{"compound": "tetragonal B2 Ni1 Ru2", "space_group": "P4/mbm", "system": "neutral Ru vacancy, 40-atom cell", "method": "DFT-HSE06", "electronic density of states near the Fermi level (within about 0.4 eV) [states/eV per atom]": 0.407}
{"compound": "SrAgZn2In", "space_group": "C2", "system": "Au substituting for Ag, 1 in 5", "method": "vdW-DF3-opt2", "electronic density of states near the Fermi level (within about 0.4 eV) [states/eV per atom]": 0.500}
{"compound": "hexagonal Nb1 Se2", "space_group": "P-6m2", "system": "Ir incorporated on the Nb sublattice (site 1 of 3), 1 in 12", "method": "rVV10", "electronic density of states near the Fermi level (within about 0.4 eV) [states/eV per atom]": 0.683}
{"compound": "HfPd5Cu2", "space_group": "C2/m", "system": "neutral Hf vacancy, 32-atom cell", "method": "DFT-PBEsol", "electronic density of states near the Fermi level (within about 0.4 eV) [states/eV per atom]": 0.771}
{"compound": "monoclinic ordered GaP0.5Sb0.5", "space_group": "C2/m", "method": "SG4", "electronic density of states near the Fermi level (within about 0.4 eV) [states/eV per atom]": 0.403}
{"compound": "gamma-Nb5Si3", "system": "Mn incorporated on the Nb sublattice (8-fold site), 1 in 20", "method": "MS-PBEl", "electronic density of states near the Fermi level (within about 0.4 eV) [states/eV per atom]": 0.700, "spin polarisation of the electronic states near the Fermi level [%]": 2.55, "net spin magnetization integrated over the cell [Bohr magnetons]": 2.021, "largest atomic spin magnetic moment [Bohr magnetons]": 2.615}
{"compound": "tetragonal Cu3 Ta1", "space_group": "P4/mmm", "method": "r2SCAN+rVV10", "electronic density of states near the Fermi level (within about 0.4 eV) [states/eV per atom]": 0.562}
{"compound": "tetragonal Ba2 Bi5 Ge1", "space_group": "I4mm", "system": "neutral Bi vacancy (5-fold site), 32-atom cell", "method": "DFT-PBEsol", "electronic density of states near the Fermi level (within about 0.4 eV) [states/eV per atom]": 0.520}
{"compound": "monoclinic As2 Hf1 S2 Zr1", "space_group": "C2", "system": "Ge incorporated on the As sublattice, 1 in 10", "method": "BEEF-vdW", "electronic density of states near the Fermi level (within about 0.4 eV) [states/eV per atom]": 0.212}
{"compound": "tetragonal Ag1 Al4 Cu15", "space_group": "P4/mmm", "system": "Ge incorporated on the Al sublattice (site 2 of 2), 25% Ge", "method": "SCAN+rVV10", "electronic density of states near the Fermi level (within about 0.4 eV) [states/eV per atom]": 0.282}
{"compound": "orthorhombic Al1 Ba1 In1 Pd2", "space_group": "Cmme", "method": "DFT-r2SCAN", "electronic density of states near the Fermi level (within about 0.4 eV) [states/eV per atom]": 0.506}
{"compound": "V2Mn3Ru3", "space_group": "R3m", "system": "Ag substituting for Ru (site 2 of 3), 1 in 12", "method": "DFT-PBEsol", "remark": "doubtful", "electronic density of states near the Fermi level (within about 0.4 eV) [states/eV per atom]": 0.912, "spin polarisation of the electronic states near the Fermi level [%]": 43.10, "net spin magnetization integrated over the cell [Bohr magnetons]": 27.09, "largest atomic spin magnetic moment [Bohr magnetons]": 3.072}